Relaxed structures from a DFT study of these cases:
- a 2-atom Co cluster on bare RuAl(110)
- a single Co adatom on bare RuAl(110)
- a 3-atom Co cluster on bare RuAl(110)
- a 4-atom Co cluster on bare RuAl(110)
- a 5-atom Co cluster on bare RuAl(110)
- a 6-atom Co cluster on bare RuAl(110)

They can include metastable forms and reference structures, such as a clean host or a free molecule. Learned potentials proposed many of the starting structures, and made any amorphous part.

A slab (Al32CoRu32, net moment 2.8 μB), relaxed in PBEsol with the first 32 atoms held:
65
Lattice="11.9071 0 0 -5.9535 8.4196 0 0 0 24.8" pbc="T T F"
Al 1.488 0 2
Al 4.465 0 2
Al 7.442 0 2
Al 10.419 0 2
Ru 0 2.105 2
Ru 2.977 2.105 2
Ru 5.954 2.105 2
Ru 8.93 2.105 2
Al -1.488 4.21 2
Al 1.488 4.21 2
Al 4.465 4.21 2
Al 7.442 4.21 2
Ru -2.977 6.315 2
Ru 0 6.315 2
Ru 2.977 6.315 2
Ru 5.954 6.315 2
Ru 0 0 4.105
Ru 2.977 0 4.105
Ru 5.954 0 4.105
Ru 8.93 0 4.105
Al -1.488 2.105 4.105
Al 1.488 2.105 4.105
Al 4.465 2.105 4.105
Al 7.442 2.105 4.105
Ru -2.977 4.21 4.105
Ru 0 4.21 4.105
Ru 2.977 4.21 4.105
Ru 5.954 4.21 4.105
Al -4.465 6.315 4.105
Al -1.488 6.315 4.105
Al 1.488 6.315 4.105
Al 4.465 6.315 4.105
Al 4.503 0 6.125
Al 10.381 0 6.125
Al 1.488 0 6.184
Al 7.442 0 6.205
Ru 0.001 2.092 6.222
Ru 2.976 2.092 6.222
Ru 5.959 2.113 6.186
Ru 8.925 2.113 6.187
Al -1.488 4.21 6.193
Al 1.488 4.205 6.171
Al 4.465 4.21 6.193
Al 7.442 4.215 6.171
Ru -2.978 6.328 6.221
Ru 0.005 6.307 6.187
Ru 2.972 6.307 6.186
Ru 5.955 6.328 6.221
Ru 3.103 0.001 8.261
Ru 5.888 0 8.263
Ru 8.995 0.001 8.263
Ru 11.781 0 8.262
Al 7.442 2.047 8.307
Al -1.505 2.173 8.316
Al 4.482 2.174 8.316
Ru 0.042 4.219 8.263
Ru 2.934 4.219 8.263
Ru 5.996 4.202 8.263
Ru 8.888 4.202 8.263
Al -1.472 6.247 8.316
Al 4.449 6.247 8.315
Al 1.489 6.374 8.307
Al 1.489 2.091 8.356
Al -4.465 6.331 8.354
Co 1.488 0.015 9.876

A slab (Al32CoRu32, net moment 3.5 μB), relaxed in r2SCAN+rVV10 with the first 32 atoms held:
65
Lattice="11.9071 0 0 -5.9535 8.4196 0 0 0 24.8" pbc="T T F"
Al 1.488 0 2
Al 4.465 0 2
Al 7.442 0 2
Al 10.419 0 2
Ru 0 2.105 2
Ru 2.977 2.105 2
Ru 5.954 2.105 2
Ru 8.93 2.105 2
Al -1.488 4.21 2
Al 1.488 4.21 2
Al 4.465 4.21 2
Al 7.442 4.21 2
Ru -2.977 6.315 2
Ru 0 6.315 2
Ru 2.977 6.315 2
Ru 5.954 6.315 2
Ru 0 0 4.105
Ru 2.977 0 4.105
Ru 5.954 0 4.105
Ru 8.93 0 4.105
Al -1.488 2.105 4.105
Al 1.488 2.105 4.105
Al 4.465 2.105 4.105
Al 7.442 2.105 4.105
Ru -2.977 4.21 4.105
Ru 0 4.21 4.105
Ru 2.977 4.21 4.105
Ru 5.954 4.21 4.105
Al -4.465 6.315 4.105
Al -1.488 6.315 4.105
Al 1.488 6.315 4.105
Al 4.465 6.315 4.105
Al 4.497 0 6.138
Al 10.387 0 6.138
Al 1.488 0.001 6.185
Al 7.442 0 6.211
Ru 0.003 2.098 6.222
Ru 2.974 2.098 6.222
Ru 5.957 2.111 6.19
Ru 8.927 2.111 6.19
Al -1.489 4.21 6.193
Al 1.489 4.21 6.178
Al 4.465 4.21 6.193
Al 7.442 4.21 6.179
Ru -2.98 6.322 6.222
Ru 0.003 6.308 6.191
Ru 2.974 6.308 6.19
Ru 5.957 6.322 6.222
Ru 3.077 0 8.297
Ru 5.895 0 8.291
Ru 8.989 0 8.291
Ru 11.807 0 8.297
Al 1.489 2.094 8.321
Al 7.442 2.053 8.288
Al -1.503 2.16 8.297
Al 4.48 2.16 8.296
Ru 0.031 4.221 8.289
Ru 2.946 4.222 8.289
Ru 5.985 4.199 8.289
Ru 8.899 4.199 8.289
Al -4.465 6.327 8.323
Al -1.473 6.259 8.297
Al 4.45 6.26 8.296
Al 1.488 6.367 8.288
Co 1.489 0.004 9.969

A slab (Al32CoRu32, net moment 3 μB), relaxed in RPBE with the first 32 atoms held:
65
Lattice="11.9071 0 0 -5.9535 8.4196 0 0 0 24.8" pbc="T T F"
Al 1.488 0 2
Al 4.465 0 2
Al 7.442 0 2
Al 10.419 0 2
Ru 0 2.105 2
Ru 2.977 2.105 2
Ru 5.954 2.105 2
Ru 8.93 2.105 2
Al -1.488 4.21 2
Al 1.488 4.21 2
Al 4.465 4.21 2
Al 7.442 4.21 2
Ru -2.977 6.315 2
Ru 0 6.315 2
Ru 2.977 6.315 2
Ru 5.954 6.315 2
Ru 0 0 4.105
Ru 2.977 0 4.105
Ru 5.954 0 4.105
Ru 8.93 0 4.105
Al -1.488 2.105 4.105
Al 1.488 2.105 4.105
Al 4.465 2.105 4.105
Al 7.442 2.105 4.105
Ru -2.977 4.21 4.105
Ru 0 4.21 4.105
Ru 2.977 4.21 4.105
Ru 5.954 4.21 4.105
Al -4.465 6.315 4.105
Al -1.488 6.315 4.105
Al 1.488 6.315 4.105
Al 4.465 6.315 4.105
Al 1.488 0 6.244
Al 4.488 0 6.197
Al 10.396 0 6.196
Ru 5.956 2.11 6.237
Ru 8.928 2.11 6.237
Al -1.488 4.21 6.246
Al 1.488 4.209 6.234
Al 4.465 4.21 6.246
Al 7.442 4.21 6.234
Ru 0.003 6.309 6.238
Ru 2.974 6.31 6.237
Al 7.442 0 6.255
Ru 0.004 2.098 6.268
Ru 2.973 2.098 6.268
Ru -2.981 6.322 6.269
Ru 5.958 6.322 6.268
Ru 3.061 -0.001 8.403
Ru 5.911 0 8.38
Ru 8.973 0 8.38
Ru 11.822 0 8.403
Al -1.498 2.149 8.411
Al 4.474 2.149 8.411
Al 7.442 2.063 8.404
Ru 0.027 4.22 8.383
Ru 2.95 4.22 8.383
Ru 5.98 4.2 8.383
Ru 8.904 4.2 8.383
Al -1.479 6.271 8.412
Al 4.455 6.271 8.411
Al 1.488 6.357 8.404
Al 1.488 2.095 8.455
Al -4.465 6.325 8.456
Co 1.488 0.001 10.138

A slab (Al32Co2Ru32, net moment 3.9 μB), relaxed in PBEsol with the first 32 atoms held:
66
Lattice="11.9071 0 0 -5.9535 8.4196 0 0 0 24.8" pbc="T T F"
Al 1.488 0 2
Al 4.465 0 2
Al 7.442 0 2
Al 10.419 0 2
Ru 0 2.105 2
Ru 2.977 2.105 2
Ru 5.954 2.105 2
Ru 8.93 2.105 2
Al -1.488 4.21 2
Al 1.488 4.21 2
Al 4.465 4.21 2
Al 7.442 4.21 2
Ru -2.977 6.315 2
Ru 0 6.315 2
Ru 2.977 6.315 2
Ru 5.954 6.315 2
Ru 0 0 4.105
Ru 2.977 0 4.105
Ru 5.954 0 4.105
Ru 8.93 0 4.105
Al -1.488 2.105 4.105
Al 1.488 2.105 4.105
Al 4.465 2.105 4.105
Al 7.442 2.105 4.105
Ru -2.977 4.21 4.105
Ru 0 4.21 4.105
Ru 2.977 4.21 4.105
Ru 5.954 4.21 4.105
Al -4.465 6.315 4.105
Al -1.488 6.315 4.105
Al 1.488 6.315 4.105
Al 4.465 6.315 4.105
Al 4.465 0.004 6.194
Ru 0.032 2.105 6.175
Ru 2.98 2.104 6.191
Ru 5.95 2.106 6.191
Ru 8.899 2.105 6.175
Al -1.489 4.212 6.188
Al 1.502 4.221 6.172
Al 4.465 4.206 6.194
Al 7.428 4.222 6.173
Ru -2.966 6.311 6.213
Ru -0.01 6.311 6.214
Ru 2.987 6.319 6.214
Ru 5.943 6.319 6.213
Al -4.451 8.408 6.173
Al 1.474 8.409 6.172
Al 4.465 8.418 6.188
Al -1.489 2.105 8.077
Ru 2.959 0.012 8.271
Ru 5.972 0.012 8.271
Al 1.474 2.106 8.315
Al 4.465 2.105 8.32
Al 7.456 2.105 8.316
Ru -2.985 4.23 8.329
Ru 0.008 4.229 8.327
Ru 2.96 4.198 8.27
Ru 5.971 4.198 8.271
Al -4.465 6.315 8.325
Al 1.488 6.315 8.327
Ru 2.969 8.401 8.328
Ru 5.962 8.4 8.329
Al -1.489 6.338 8.371
Al 4.466 6.292 8.371
Co 10.417 0.802 9.975
Co -1.486 3.408 9.974

A slab (Al32Co2Ru32, net moment 5.1 μB), relaxed in PBEsol with the first 32 atoms held:
66
Lattice="11.9071 0 0 -5.9535 8.4196 0 0 0 24.8" pbc="T T F"
Al 1.488 0 2
Al 4.465 0 2
Al 7.442 0 2
Al 10.419 0 2
Ru 0 2.105 2
Ru 2.977 2.105 2
Ru 5.954 2.105 2
Ru 8.93 2.105 2
Al -1.488 4.21 2
Al 1.488 4.21 2
Al 4.465 4.21 2
Al 7.442 4.21 2
Ru -2.977 6.315 2
Ru 0 6.315 2
Ru 2.977 6.315 2
Ru 5.954 6.315 2
Ru 0 0 4.105
Ru 2.977 0 4.105
Ru 5.954 0 4.105
Ru 8.93 0 4.105
Al -1.488 2.105 4.105
Al 1.488 2.105 4.105
Al 4.465 2.105 4.105
Al 7.442 2.105 4.105
Ru -2.977 4.21 4.105
Ru 0 4.21 4.105
Ru 2.977 4.21 4.105
Ru 5.954 4.21 4.105
Al -4.465 6.315 4.105
Al -1.488 6.315 4.105
Al 1.488 6.315 4.105
Al 4.465 6.315 4.105
Al 1.424 0 6.122
Al 4.53 0 6.122
Al 7.471 0 6.165
Al 10.39 0 6.165
Ru -0.007 2.111 6.215
Ru 5.96 2.111 6.215
Ru 8.93 2.118 6.182
Al -1.493 4.217 6.179
Al 1.493 4.202 6.18
Al 4.461 4.202 6.179
Al 7.446 4.217 6.18
Ru 0.007 6.309 6.215
Ru 2.977 6.302 6.182
Ru 5.947 6.309 6.215
Ru 2.977 2.073 6.25
Ru -2.977 6.347 6.25
Ru 2.977 0 8.149
Ru 5.988 0 8.282
Ru 8.93 0 8.271
Ru 11.873 0 8.282
Al 7.457 2.103 8.319
Al 10.403 2.103 8.319
Ru 0 4.21 8.26
Ru 2.977 4.223 8.26
Ru 5.953 4.21 8.259
Ru 8.931 4.196 8.26
Al 1.504 6.316 8.319
Al 4.45 6.317 8.319
Al 1.465 2.14 8.371
Al 4.489 2.139 8.371
Al -1.465 6.28 8.371
Al 7.419 6.28 8.371
Co 1.605 0.001 9.959
Co -1.604 8.417 9.958

A slab (Al32Co2Ru32, net moment 3.9 μB), relaxed in PBEsol with the first 32 atoms held:
66
Lattice="11.9071 0 0 -5.9535 8.4196 0 0 0 24.8" pbc="T T F"
Al 1.488 0 2
Al 4.465 0 2
Al 7.442 0 2
Al 10.419 0 2
Ru 0 2.105 2
Ru 2.977 2.105 2
Ru 5.954 2.105 2
Ru 8.93 2.105 2
Al -1.488 4.21 2
Al 1.488 4.21 2
Al 4.465 4.21 2
Al 7.442 4.21 2
Ru -2.977 6.315 2
Ru 0 6.315 2
Ru 2.977 6.315 2
Ru 5.954 6.315 2
Ru 0 0 4.105
Ru 2.977 0 4.105
Ru 5.954 0 4.105
Ru 8.93 0 4.105
Al -1.488 2.105 4.105
Al 1.488 2.105 4.105
Al 4.465 2.105 4.105
Al 7.442 2.105 4.105
Ru -2.977 4.21 4.105
Ru 0 4.21 4.105
Ru 2.977 4.21 4.105
Ru 5.954 4.21 4.105
Al -4.465 6.315 4.105
Al -1.488 6.315 4.105
Al 1.488 6.315 4.105
Al 4.465 6.315 4.105
Al 1.5 0.013 6.176
Al 7.43 0.012 6.175
Al 10.419 0.003 6.194
Ru -0.01 2.101 6.21
Ru 2.987 2.109 6.21
Ru 5.943 2.109 6.211
Ru 8.94 2.101 6.21
Al -1.488 4.214 6.195
Al 1.476 4.197 6.175
Al 4.465 4.207 6.194
Al 7.454 4.198 6.175
Ru -2.974 6.315 6.188
Ru -0.003 6.314 6.188
Ru 2.944 6.315 6.17
Ru 5.987 6.315 6.17
Al -1.488 8.416 6.195
Al 4.465 6.314 8.063
Ru 0.011 0.016 8.332
Ru 8.919 0.016 8.331
Al 1.488 2.105 8.319
Al 7.442 2.105 8.32
Ru 0.017 4.221 8.267
Ru 2.964 4.194 8.331
Ru 5.966 4.194 8.331
Ru 8.913 4.221 8.267
Al -1.488 6.315 8.308
Al 1.5 6.315 8.31
Al 7.43 6.315 8.31
Ru -2.993 8.409 8.267
Ru 0.016 8.409 8.267
Al -1.488 2.124 8.361
Al 4.465 2.087 8.362
Co 4.466 5.026 9.959
Co 4.464 7.6 9.96

A slab (Al32Co2Ru32, net moment 2.5 μB), relaxed in r2SCAN+rVV10 with the first 32 atoms held:
66
Lattice="11.9071 0 0 -5.9535 8.4196 0 0 0 24.8" pbc="T T F"
Al 1.488 0 2
Al 4.465 0 2
Al 7.442 0 2
Al 10.419 0 2
Ru 0 2.105 2
Ru 2.977 2.105 2
Ru 5.954 2.105 2
Ru 8.93 2.105 2
Al -1.488 4.21 2
Al 1.488 4.21 2
Al 4.465 4.21 2
Al 7.442 4.21 2
Ru -2.977 6.315 2
Ru 0 6.315 2
Ru 2.977 6.315 2
Ru 5.954 6.315 2
Ru 0 0 4.105
Ru 2.977 0 4.105
Ru 5.954 0 4.105
Ru 8.93 0 4.105
Al -1.488 2.105 4.105
Al 1.488 2.105 4.105
Al 4.465 2.105 4.105
Al 7.442 2.105 4.105
Ru -2.977 4.21 4.105
Ru 0 4.21 4.105
Ru 2.977 4.21 4.105
Ru 5.954 4.21 4.105
Al -4.465 6.315 4.105
Al -1.488 6.315 4.105
Al 1.488 6.315 4.105
Al 4.465 6.315 4.105
Al 1.505 0.01 6.176
Al 4.465 -0.001 6.203
Al 7.425 0.01 6.177
Al 10.419 -0.001 6.198
Ru -0.01 2.098 6.211
Ru 2.987 2.112 6.211
Ru 5.943 2.112 6.211
Ru 8.941 2.098 6.211
Al -1.488 4.211 6.203
Al 1.472 4.2 6.176
Al 4.465 4.211 6.198
Al 7.458 4.2 6.177
Ru -2.971 6.315 6.191
Ru -0.006 6.315 6.191
Ru 2.954 6.315 6.181
Ru 5.977 6.315 6.181
Al 4.465 6.315 8.116
Ru 0.023 0.015 8.337
Ru 8.907 0.015 8.337
Al -1.488 2.111 8.344
Al 1.489 2.105 8.3
Al 4.465 2.1 8.344
Al 7.442 2.105 8.3
Ru 0.015 4.218 8.291
Ru 2.953 4.195 8.337
Ru 5.977 4.195 8.337
Ru 8.916 4.218 8.291
Al -1.488 6.314 8.295
Al 1.493 6.315 8.29
Al 7.438 6.315 8.29
Ru -2.991 8.411 8.291
Ru 0.014 8.411 8.291
Co 4.465 4.93 10.054
Co 4.465 7.7 10.054

A slab (Al32Co2Ru32, net moment 4.2 μB), relaxed in RPBE with the first 32 atoms held:
66
Lattice="11.9071 0 0 -5.9535 8.4196 0 0 0 24.8" pbc="T T F"
Al 1.488 0 2
Al 4.465 0 2
Al 7.442 0 2
Al 10.419 0 2
Ru 0 2.105 2
Ru 2.977 2.105 2
Ru 5.954 2.105 2
Ru 8.93 2.105 2
Al -1.488 4.21 2
Al 1.488 4.21 2
Al 4.465 4.21 2
Al 7.442 4.21 2
Ru -2.977 6.315 2
Ru 0 6.315 2
Ru 2.977 6.315 2
Ru 5.954 6.315 2
Ru 0 0 4.105
Ru 2.977 0 4.105
Ru 5.954 0 4.105
Ru 8.93 0 4.105
Al -1.488 2.105 4.105
Al 1.488 2.105 4.105
Al 4.465 2.105 4.105
Al 7.442 2.105 4.105
Ru -2.977 4.21 4.105
Ru 0 4.21 4.105
Ru 2.977 4.21 4.105
Ru 5.954 4.21 4.105
Al -4.465 6.315 4.105
Al -1.488 6.315 4.105
Al 1.488 6.315 4.105
Al 4.465 6.315 4.105
Al 1.502 0.01 6.231
Al 7.429 0.01 6.231
Al -1.488 4.212 6.25
Al 1.475 4.2 6.232
Al 7.455 4.2 6.232
Ru -2.972 6.315 6.236
Ru -0.004 6.315 6.236
Ru 2.954 6.315 6.235
Ru 5.977 6.315 6.235
Al -1.488 8.418 6.25
Ru -0.01 2.098 6.26
Ru 2.987 2.112 6.259
Ru 5.943 2.112 6.259
Ru 8.941 2.098 6.259
Al 4.465 4.213 6.259
Al 4.465 8.417 6.259
Al 4.465 6.316 8.22
Al 1.489 2.106 8.413
Al 7.441 2.106 8.413
Ru 0.007 4.215 8.385
Ru 8.924 4.215 8.385
Al -4.465 6.314 8.402
Al -1.488 6.315 8.404
Al 1.488 6.314 8.402
Ru -2.985 8.414 8.384
Ru 0.009 8.415 8.385
Ru 0.022 0.015 8.451
Ru 8.909 0.016 8.451
Al -1.488 2.106 8.466
Al 4.465 2.103 8.465
Ru 2.957 4.195 8.451
Ru 5.973 4.195 8.451
Co 4.465 4.962 10.173
Co 4.466 7.673 10.171

A slab (Al32Co3Ru32, net moment 6.1 μB), relaxed in PBEsol with the first 32 atoms held:
67
Lattice="11.9071 0 0 -5.9535 8.4196 0 0 0 24.8" pbc="T T F"
Al 1.488 0 2
Al 4.465 0 2
Al 7.442 0 2
Al 10.419 0 2
Ru 0 2.105 2
Ru 2.977 2.105 2
Ru 5.954 2.105 2
Ru 8.93 2.105 2
Al -1.488 4.21 2
Al 1.488 4.21 2
Al 4.465 4.21 2
Al 7.442 4.21 2
Ru -2.977 6.315 2
Ru 0 6.315 2
Ru 2.977 6.315 2
Ru 5.954 6.315 2
Ru 0 0 4.105
Ru 2.977 0 4.105
Ru 5.954 0 4.105
Ru 8.93 0 4.105
Al -1.488 2.105 4.105
Al 1.488 2.105 4.105
Al 4.465 2.105 4.105
Al 7.442 2.105 4.105
Ru -2.977 4.21 4.105
Ru 0 4.21 4.105
Ru 2.977 4.21 4.105
Ru 5.954 4.21 4.105
Al -4.465 6.315 4.105
Al -1.488 6.315 4.105
Al 1.488 6.315 4.105
Al 4.465 6.315 4.105
Al 1.469 0.007 6.138
Al 4.485 4.203 6.138
Al 7.461 0.002 6.16
Al 10.429 0.01 6.192
Ru 0.008 2.122 6.217
Ru 5.946 2.088 6.217
Ru 8.93 2.105 6.194
Al -1.508 4.208 6.159
Al 1.489 4.214 6.202
Al 7.432 4.2 6.192
Ru -3.003 6.322 6.184
Ru 0 6.315 6.227
Ru 3.003 6.307 6.184
Ru 5.954 6.315 6.184
Al -1.489 8.415 6.203
Ru 2.977 2.105 6.251
Ru 0.078 0.003 8.257
Ru 2.865 0.005 8.297
Ru 8.931 0.067 8.255
Al -1.446 2.086 8.328
Al 7.4 2.124 8.328
Ru 8.93 4.143 8.255
Ru 3.089 4.205 8.297
Ru 5.876 4.207 8.257
Ru -0.071 4.264 8.333
Al 7.421 6.232 8.309
Al -1.637 6.292 8.252
Al 1.637 6.338 8.252
Al 4.487 6.398 8.309
Ru 0.07 8.366 8.334
Al 4.484 2.019 8.377
Al 1.47 2.191 8.377
Co 1.5 4.548 10.021
Co -0.001 6.316 9.96
Co -1.501 8.081 10.023

A slab (Al32Co3Ru32, net moment 5.1 μB), relaxed in PBEsol with the first 32 atoms held:
67
Lattice="11.9071 0 0 -5.9535 8.4196 0 0 0 24.8" pbc="T T F"
Al 1.488 0 2
Al 4.465 0 2
Al 7.442 0 2
Al 10.419 0 2
Ru 0 2.105 2
Ru 2.977 2.105 2
Ru 5.954 2.105 2
Ru 8.93 2.105 2
Al -1.488 4.21 2
Al 1.488 4.21 2
Al 4.465 4.21 2
Al 7.442 4.21 2
Ru -2.977 6.315 2
Ru 0 6.315 2
Ru 2.977 6.315 2
Ru 5.954 6.315 2
Ru 0 0 4.105
Ru 2.977 0 4.105
Ru 5.954 0 4.105
Ru 8.93 0 4.105
Al -1.488 2.105 4.105
Al 1.488 2.105 4.105
Al 4.465 2.105 4.105
Al 7.442 2.105 4.105
Ru -2.977 4.21 4.105
Ru 0 4.21 4.105
Ru 2.977 4.21 4.105
Ru 5.954 4.21 4.105
Al -4.465 6.315 4.105
Al -1.488 6.315 4.105
Al 1.488 6.315 4.105
Al 4.465 6.315 4.105
Al -1.538 4.21 6.137
Al 1.45 4.209 6.135
Al 4.504 4.211 6.135
Al 7.491 4.21 6.138
Al 1.49 0.013 6.179
Al 4.465 0.013 6.178
Ru -0.007 2.107 6.219
Ru 5.961 2.108 6.219
Ru 8.93 2.084 6.182
Ru -2.976 6.337 6.182
Ru -0.007 6.312 6.22
Ru 5.96 6.314 6.22
Al 1.489 8.407 6.178
Al 4.464 8.407 6.179
Ru 2.978 2.143 6.259
Ru 2.976 6.278 6.26
Ru -0.103 4.209 8.231
Ru 6.056 4.211 8.231
Ru 0.001 0 8.263
Ru 2.979 0.006 8.26
Ru 5.953 0 8.261
Al 7.471 2.086 8.321
Al 10.388 2.083 8.319
Ru -2.976 4.209 8.265
Ru 2.977 4.202 8.266
Al -4.432 6.335 8.32
Al -1.519 6.334 8.321
Ru 2.974 8.415 8.26
Al 1.456 2.077 8.382
Al 4.502 2.078 8.386
Al 1.455 6.342 8.387
Al 4.494 6.344 8.384
Co 1.445 4.229 9.936
Co 4.509 4.226 9.937
Co 2.977 4.422 11.401

A slab (Al32Co3Ru32, net moment 6.6 μB), relaxed in PBEsol with the first 32 atoms held:
67
Lattice="11.9071 0 0 -5.9535 8.4196 0 0 0 24.8" pbc="T T F"
Al 1.488 0 2
Al 4.465 0 2
Al 7.442 0 2
Al 10.419 0 2
Ru 0 2.105 2
Ru 2.977 2.105 2
Ru 5.954 2.105 2
Ru 8.93 2.105 2
Al -1.488 4.21 2
Al 1.488 4.21 2
Al 4.465 4.21 2
Al 7.442 4.21 2
Ru -2.977 6.315 2
Ru 0 6.315 2
Ru 2.977 6.315 2
Ru 5.954 6.315 2
Ru 0 0 4.105
Ru 2.977 0 4.105
Ru 5.954 0 4.105
Ru 8.93 0 4.105
Al -1.488 2.105 4.105
Al 1.488 2.105 4.105
Al 4.465 2.105 4.105
Al 7.442 2.105 4.105
Ru -2.977 4.21 4.105
Ru 0 4.21 4.105
Ru 2.977 4.21 4.105
Ru 5.954 4.21 4.105
Al -4.465 6.315 4.105
Al -1.488 6.315 4.105
Al 1.488 6.315 4.105
Al 4.465 6.315 4.105
Al -1.465 4.221 6.149
Al 4.488 8.409 6.149
Al 4.446 0 6.172
Al 7.436 0.002 6.196
Ru 0.004 2.105 6.179
Ru 2.957 2.105 6.176
Ru 5.95 2.105 6.219
Ru 8.957 2.105 6.19
Al 1.484 4.214 6.185
Al 4.446 4.21 6.172
Al 7.436 4.208 6.196
Ru -2.988 6.309 6.215
Ru 0.005 6.329 6.21
Ru 2.966 6.321 6.215
Ru 5.958 6.301 6.209
Al -4.47 8.416 6.185
Al 7.582 2.105 8.226
Ru 5.912 0.037 8.34
Al -1.463 2.104 8.307
Al 1.469 2.106 8.304
Al 4.367 2.105 8.275
Ru -2.9 4.249 8.285
Ru -0.021 4.215 8.257
Ru 2.949 4.224 8.265
Ru 5.911 4.173 8.34
Al 4.482 6.274 8.323
Al -1.472 6.357 8.323
Ru -3.005 8.406 8.265
Ru 3.052 8.381 8.284
Ru 5.934 8.415 8.257
Al 1.463 6.329 8.361
Al 7.417 6.3 8.361
Co 6.107 2.106 10.038
Co 7.474 0.296 10.054
Co 7.474 3.914 10.054

A slab (Al32Co3Ru32, net moment 6.1 μB), relaxed in PBEsol with the first 32 atoms held:
67
Lattice="11.9071 0 0 -5.9535 8.4196 0 0 0 24.8" pbc="T T F"
Al 1.488 0 2
Al 4.465 0 2
Al 7.442 0 2
Al 10.419 0 2
Ru 0 2.105 2
Ru 2.977 2.105 2
Ru 5.954 2.105 2
Ru 8.93 2.105 2
Al -1.488 4.21 2
Al 1.488 4.21 2
Al 4.465 4.21 2
Al 7.442 4.21 2
Ru -2.977 6.315 2
Ru 0 6.315 2
Ru 2.977 6.315 2
Ru 5.954 6.315 2
Ru 0 0 4.105
Ru 2.977 0 4.105
Ru 5.954 0 4.105
Ru 8.93 0 4.105
Al -1.488 2.105 4.105
Al 1.488 2.105 4.105
Al 4.465 2.105 4.105
Al 7.442 2.105 4.105
Ru -2.977 4.21 4.105
Ru 0 4.21 4.105
Ru 2.977 4.21 4.105
Ru 5.954 4.21 4.105
Al -4.465 6.315 4.105
Al -1.488 6.315 4.105
Al 1.488 6.315 4.105
Al 4.465 6.315 4.105
Al 4.447 4.217 6.138
Al -4.447 8.413 6.139
Al 7.423 -0.001 6.16
Al 10.42 0.005 6.202
Ru 0.027 2.098 6.184
Ru 2.977 2.105 6.184
Ru 5.927 2.112 6.184
Ru 8.93 2.105 6.228
Al -1.47 4.211 6.16
Al 1.5 4.22 6.192
Al 7.441 4.205 6.202
Ru -2.985 6.298 6.215
Ru 0 6.315 6.195
Ru 2.985 6.331 6.215
Ru 5.954 6.315 6.248
Al -1.5 8.409 6.192
Ru 8.867 0.053 8.334
Al 4.444 2.016 8.311
Al -1.331 2.141 8.256
Al 7.284 2.07 8.256
Al 1.51 2.194 8.311
Ru -2.914 4.157 8.334
Ru 3.061 4.213 8.258
Ru 5.843 4.212 8.298
Ru 0.004 4.287 8.255
Al -1.542 6.333 8.333
Al 1.542 6.297 8.333
Ru -0.004 8.343 8.256
Ru -5.843 8.418 8.298
Ru -3.06 8.417 8.258
Al 7.457 6.229 8.376
Al 4.45 6.401 8.376
Co 10.435 0.362 10.031
Co 8.93 2.106 9.95
Co 7.426 3.848 10.032

A slab (Al32Co3Ru32, net moment 6.5 μB), relaxed in PBEsol with the first 32 atoms held:
67
Lattice="11.9071 0 0 -5.9535 8.4196 0 0 0 24.8" pbc="T T F"
Al 1.488 0 2
Al 4.465 0 2
Al 7.442 0 2
Al 10.419 0 2
Ru 0 2.105 2
Ru 2.977 2.105 2
Ru 5.954 2.105 2
Ru 8.93 2.105 2
Al -1.488 4.21 2
Al 1.488 4.21 2
Al 4.465 4.21 2
Al 7.442 4.21 2
Ru -2.977 6.315 2
Ru 0 6.315 2
Ru 2.977 6.315 2
Ru 5.954 6.315 2
Ru 0 0 4.105
Ru 2.977 0 4.105
Ru 5.954 0 4.105
Ru 8.93 0 4.105
Al -1.488 2.105 4.105
Al 1.488 2.105 4.105
Al 4.465 2.105 4.105
Al 7.442 2.105 4.105
Ru -2.977 4.21 4.105
Ru 0 4.21 4.105
Ru 2.977 4.21 4.105
Ru 5.954 4.21 4.105
Al -4.465 6.315 4.105
Al -1.488 6.315 4.105
Al 1.488 6.315 4.105
Al 4.465 6.315 4.105
Al 1.5 0.011 6.174
Al 4.454 0.011 6.174
Ru -0.004 2.099 6.213
Ru 2.977 2.137 6.22
Ru 5.958 2.098 6.213
Ru 8.931 2.098 6.191
Al -1.511 4.204 6.165
Al 1.45 4.213 6.165
Al 4.504 4.213 6.165
Al 7.465 4.204 6.165
Ru -2.977 6.325 6.177
Ru -0.028 6.317 6.182
Ru 2.977 6.293 6.226
Ru 5.982 6.317 6.182
Al 1.499 8.415 6.202
Al 4.454 8.415 6.201
Ru 2.977 0.012 8.262
Ru 0.051 0.051 8.26
Ru 5.903 0.051 8.26
Al 1.499 2.14 8.346
Al 4.454 2.141 8.345
Al 7.481 2.064 8.322
Al 10.38 2.064 8.323
Ru -0.068 4.191 8.303
Ru 2.976 4.234 8.273
Ru 6.022 4.191 8.303
Ru 8.93 4.196 8.267
Al -4.434 6.32 8.304
Al -1.52 6.32 8.303
Al 1.333 6.363 8.26
Al 4.621 6.362 8.259
Ru 2.977 8.33 8.349
Co 2.977 6.251 10.005
Co 1.513 4.568 10.075
Co 4.442 4.568 10.075
